Computed values

formula, space group, case, method, remark, result
fluorinated α-Al2O3(0001) with 10.2×10¹⁴ F/cm², -, "ligand transfer F* + TiCl4 → Cl* + TiFCl3, which hands Cl to a top Al atom (originally bonded to 2 O and 2 F), A = 1.37 nm² per surface cell", r2SCAN+rVV10, the starting site has a lower form, atomic charge of the reacting Al atom at the transition state from Bader analysis 2.57 e; atomic charge of the reacting F atom at the transition state from Bader analysis -0.79 e; atomic charge of the reacting Ti atom at the transition state from Bader analysis 2.11 e; atomic charge of the reacting Cl atom at the transition state from Bader analysis -0.80 e
gas-phase dissociative electron attachment e⁻ + TeMe(vinyl) → TeMe⁻ + C2H3, -, -, PBE0-D3(BJ)//ωB97X-D3(BJ), not checked against measurements, thermochemical threshold at 0 K 1.01 eV
non-crystalline In-Zn oxide of metal composition In:Zn = 5:1, -, "O atom (bonded to 3 In and 1 Zn; 3.80 Å from the defect) at interstitial H (charge +1; as a hydroxyl; nearest metals In at 2.6 Å, In at 2.7 Å, In at 2.9 Å, In at 3.0 Å and In at 3.2 Å)", r²SCAN, such values missed their lab check; a learned potential made the glass, nuclear quadrupole coupling constant C_Q of ¹⁷O -2.07 MHz; ηQ 0.37
aqueous [MoOF2(OH)(H2O)2], -, "distorted octahedral, doublet", ωB97M-V/SMD//B3LYP-D4 with no outer waters, a structure keeps a stray imaginary mode, IAO charge on Mo 1.88 e; average IAO charge per F ligand -0.60 e; IAO group charge averaged over the water ligands 0.16 e; IAO partial charge of the OH ligand -0.46 e; IAO charge on the oxo ligand -0.54 e; partial charge on the most positive H atom from intrinsic atomic orbital analysis 0.451 e
"dried non-crystalline SiO2 featuring exposed, strained Si sites and free OH groups at an areal density of 1.4 nm⁻²", -, "MoO2Cl2 adsorbed on a full inhibitor layer of (dimethylamino)trimethylsilane (bound by SiMe3(NMe2) → SiC3H9* + C2H6N*; 0.7 per nm²), slab cell with a surface area of 1.45 nm²", optB88-vdW//r2SCAN+rVV10, not checked against measurements; one patch of a glass that a learned potential made; the slab has a lower form, molecular adsorption energy (negative if bound) -1.00 eV
BH2 adsorbed on Ir(111) with an F precoverage of 7.8 nm⁻², -, lateral cell area: 1.03 nm², rev-vdW-DF2, this method missed its lab check on clean surfaces, formation energy with BH3(g) and H2(g) as reference states -2.27 eV; adsorption energy difference from the bare surface (positive if weaker) 0.01 eV
β-silicon nitride, P6_3/m, "tantalum interstitial (Ta(i)), charge +2, spin 3/2, about S6 symmetry, nucleus: N with 3 Si at 1.70 to 1.74 Å, 4.47 Å from the atom with the most spin, mean of 6 alike", DD-PBE0 on HSE06 geometries, -, isotropic ¹⁴N hfcc 0.58 MHz; b(¹⁴N) in A∥ = a + 2b 0.12 MHz; CQ(¹⁴N) -2.41 MHz; net unpaired spin inside the atomic Voronoi polyhedron 0.004 electrons
fragmentation of adsorbed Al(CH3CH(CH2)CH3)3 into surface-bound Al(CH3CH(CH2)CH3)2 and CH3CH(CH2)CH3 species on the (110) face of IrAl terminated by aluminum and iridium, -, -, harmonic transition-state theory on rev-vdW-DF2, "this method missed its lab check on barriers; no saddle, as the path falls straight to the products", "lg(k_fwd/s⁻¹) at 200 °C 12.7; lg(k_fwd/s⁻¹) at 300 °C 12.7; lg(k_fwd/s⁻¹) at 400 °C 12.7; log10 of the reverse rate constant in s⁻¹ at 300 °C, per site at unit coverages 3.4; log10 of the reaction probability per incident gas molecule at 300 °C 0.0"
"Zn and Zr co-doped wurtzite Al0.75Sc0.25N (2.08% and 2.08% of cation sites, respectively)", -, "fully relaxed, single Al34Sc12ZrZnN48 SQS", r²SCAN, not checked against measurements, a-axis length 3.236 Å; unit-cell edge c 5.029 Å
single gas-phase pair of neutral La and Ir atoms, -, lowest-energy electronic state found, scalar-relativistic r2SCAN, -, highest occupied molecular orbital energy at a separation of 0.4 Å -4.22 eV; highest occupied molecular orbital energy at a separation of 0.45 Å -4.29 eV; highest occupied molecular orbital energy at a separation of 0.5 Å -3.51 eV; highest occupied molecular orbital energy at a separation of 0.6 Å -4.20 eV; highest occupied molecular orbital energy at a separation of 0.7 Å -3.48 eV; highest occupied molecular orbital energy at a separation of 0.8 Å -2.13 eV
SiO2 on Si3N4, -, Si atom (bonded to 4 N at 1.68 to 1.82 Å; 3.1 Å from the defect's centre; 6.9 Å into the amorphous Si3N4 from the interface) at an N vacancy (charge -1; 4.6 Å into the amorphous Si3N4 from the interface) in a stack, r2SCAN ΔSCF on HSE06 geometries, atoms' shifts narrowly missed their lab check; one small model of the interface; the frozen core made Si's shifts 12% too large in test molecules, Si 2p chemical shift relative to the same atom in the absence of the defect -0.60 eV
low-density a-InGaZnO4 model with ρ = 5.24 g·cm⁻³, -, "Ga atom (bonded to 4 O; 3.96 Å from the defect) at interstitial H (charge -1; as H on metal; nearest metals In at 1.8 Å, In at 2.8 Å, Ga at 3.0 Å, Zn at 3.2 Å and In at 3.3 Å)", LAK on r2SCAN geometries, "such values missed their lab check; a learned potential made the glass; usually not the lowest form at this charge; includes a lasting rearrangement of the glass; the sign means little, as η is near 1", nuclear quadrupole coupling constant C_Q of ⁷¹Ga -19.0 MHz
δ-ZnCl2 cut to expose its (100) plane, -, "reaction Zn* + 2 Cl* + 2 N2H4(g) → Zn vacancy + ZnCl2(N2H4)2(g) at a top Zn atom (originally bonded to 4 Cl), A = 1.82 nm² per surface cell", rev-vdW-DF2//r2SCAN+rVV10, not checked against measurements, ΔE_rxn per atom removed (overall reaction) 0.38 eV
gas-phase reaction AlH2Br → AlBr + H2, -, -, rev-vdW-DF2//PBE0-D3(BJ), the same calculation in ωB97M-V missed its lab check on main-group barriers, "activation enthalpy ΔH‡ at 298 K, one step 275.4 kJ/mol"
"F-Si(100) surface (2×1, 1 F on each dimer atom)", -, "etch step (*Si)2SnF2 + HF(g) → (*Si)SnF3 + *SiH (HF breaking the Sn-Si back bond; once the site has reacted with 1 F2; Sn in place of the reacting Si atom), 1.18 nm² slab model", HSE06-D3(BJ)//r2SCAN+rVV10 with a ωB97M-V cluster correction, not checked against measurements, initial-state adsorption energy Ead (negative for binding) -0.39 eV; product energy relative to the separated reactants -0.08 eV
copper (Cu), Fm-3m, "Si_Cu-O_i pair, supercell of 108 sites, pair distance 3.28 Å, 3 shared host neighbours, O with 6 neighbouring Cu", PBEsol on rescaled r2SCAN geometries, not checked against measurements, Eb (positive if bound) -0.088 eV
S at the asymmetric 52.2° grain boundary (3 -4 0)/(2 -11 10) (Σ75) in bcc Mo, -, "lowest arrangement found, 1.34 solute atoms per nm²", RPBE, not checked against measurements, "mean segregation energy per solute atom from the most favorable site in bulk Mo, negative if bound -2.68 eV"
vacant O site near the boundary between non-crystalline Al2O3 and non-crystalline InGaZn4O7, -, "3-coordinated site (all Al) in amorphous Al2O3, 2.1 Å away from interface 2", TASK, one site in one model; a nearby site is lower; a lower state of another sort isn't counted; not converged with the cell's size; a lower structure may be missing; the same calculation in HSE06 missed its lab check, effective U for charge state +1 -1.52 eV
gaseous B(SiCl3)Cl2, -, name: dichloro(trichlorosilyl)borane, ωB97X-D3(BJ), -, q_Hirshfeld(B) 0.06 e; Hirshfeld charge on the trichlorosilyl ligand -0.01 e; net Hirshfeld charge on each monatomic Cl ligand of the central B -0.03 e
gaseous SO2, -, name: sulfur dioxide, ωB97M-V//ωB97X-D3(BJ), -, vertical IE 12.56 eV; adiabatic electron affinity 1.16 eV
VSi2, P6222, "antisite disorder, long-range order parameter 0.50, where 1 is ordered and 0 random, atoms at rest, averaged over directions", LDA + Kubo-Greenwood on PBEsol geometries, "not checked against measurements; the host has few or slow carriers, so it may be off severalfold; the lattice partly rebuilt itself on relaxing; a cell changed shape, which a film might not allow", ρ_res 195 micro-ohm cm
Al impurity at the (10-12) symmetric tilt boundary with [1-210] tilt axis in hexagonal close-packed Ru, -, "Ru-site substitution, d = 1.3 Å from the GB plane, GB area per solute 0.69 nm²", r²SCAN, this method missed its lab check, "dopant or impurity segregation energy, bulk Ru substitutional site as zero (negative if trapped) -0.25 eV"
non-crystalline Ga-Zn oxide of metal composition Ga:Zn = 1:1, -, "Ga atom (bonded to 4 O; 3.13 Å from the defect) at interstitial H (charge -1; as H on metal; nearest metals Zn at 1.6 Å, Zn at 1.9 Å, Ga at 2.2 Å, Ga at 3.0 Å and Ga at 3.1 Å)", r²SCAN, such values missed their lab check; a learned potential made the glass; usually not the lowest form at this charge, nuclear quadrupole coupling constant C_Q of ⁷¹Ga -15.2 MHz; ηQ 0.81
amorphous HfO2 with 6.7 OH per nm², -, "reaction [C6H5S]* + HfCp(NMe2)3 → NMe2* + [C6H5S]Hf(C5H5)(NMe2)2 (HfCp(NMe2)3 = (cyclopentadienyl)tris(dimethylamido)hafnium) at a full inhibitor layer of benzenethiol (bound by PhSH + OH* → C6H5S* + H2O; 4.2 per nm²), 1.19 nm² cell", HSE06-D3(BJ)//r2SCAN+rVV10, "not checked against measurements; a higher saddle may lie on the way; from a constrained structure, not a true saddle; one patch of a glass that a learned potential made", transition-state energy referenced to the reactants at infinite separation 2.49 eV; activation barrier relative to the adsorbed state 3.38 eV
gas-phase reaction CH3CHCCCH2 → CH3CCCCH + H2, -, -, optB88-vdW//PBE0-D3(BJ), not checked against measurements, enthalpy of reaction at 298 K 132.9 kJ/mol
aqueous [Sn(HO2)(OH)5]²⁻, -, "octahedral, singlet, ligand bound by 1 O, protonated at O; ligand, in any protonation state: peroxide", B3LYP-D4/C-PCM with no outer waters, -, highest harmonic vibrational frequency 3809 1/cm
vacant O site near the boundary between non-crystalline ZrO2 and non-crystalline SiO2, -, "0.3 Å into the amorphous ZrO2 from interface 1, total charge +1, reaction: H in the O vacancy → the vacancy + H on a nearby anion", HSE06, one path at one site in one model; may include a change elsewhere in the stack; not checked against measurements, "barrier for the forward reaction 2.01 eV; Ea,rev 0.17 eV; reaction energy, ΔE 1.84 eV"
"hydrogenated amorphous silicon carbide (a-SiC:H, 42 at.% H, Si40C44H60 cell)", -, "one CO2 molecule, guest at the saddle point, in the migration bottleneck of one glass model, centred 1.73 Å from the nearest atom before gas insertion, tightest contact O to H 2.02 Å", r2SCAN+rVV10, "the glass is a bond-switching model; for the intact gas, which may also react with the glass", "largest harmonic wavenumber of the guest species with the host immobilized 2400 1/cm; ω_harm of the guest (2nd highest mode, fixed host) 1350 1/cm; harmonic vibrational frequency of the guest's 3rd highest mode with the glass atoms frozen 580 1/cm; 4th highest harmonic frequency from the guest-only partial Hessian 540 1/cm; 5th highest harmonic frequency from the guest-only partial Hessian 290 1/cm; 6th highest harmonic frequency from the guest-only partial Hessian 240 1/cm"
4H-silicon carbide, -, "aluminum replacing silicon (AlSi), 4H polytype, charge 0, spin 1/2, on the hexagonal site of Si, about C1 symmetry, nucleus: C with 4 Si at 1.88 to 1.90 Å, 3.01 Å from the atom with the most spin", r2SCAN on HSE06 geometries, the cell is far too small for this state; sensitive to the k-mesh, net unpaired spin inside the atomic Voronoi polyhedron 0.044 electrons
amorphous In-Ga-Zn oxide (In:Ga:Zn = 1:1:2), -, "O atom (bonded to 2 In, 1 Ga and 1 Zn; 3.37 Å from the defect) at an O vacancy holding two H (charge +2; as one H on metal and a hydroxyl; the missing O was bonded to 2 In and 2 Zn; nearest metals Zn at 1.8 Å, In at 2.1 Å, In at 2.4 Å, Zn at 3.0 Å and Ga at 3.4 Å)", r²SCAN, "such values missed their lab check; a learned potential made the glass; the sign means little, as η is near 1", nuclear quadrupole coupling constant C_Q of ¹⁷O -2.01 MHz; ηQ 0.90
free-standing (111) slab of polar orthorhombic (Pca21) ZrO2 with 5 cation layers, -, "polarized along c, with OH⁻ and H⁺ bound to the positive and negative surfaces respectively, each at a coverage of 2 per 46 Å²", PBEsol on r2SCAN+rVV10 geometries, not checked against measurements, "relative energy of the parent bulk polymorph, referenced to bulk monoclinic P21/c 52.3 meV per cation"
gaseous MoOBr2, -, -, ωB97X-D3(BJ), -, electric dipole moment 0.15 D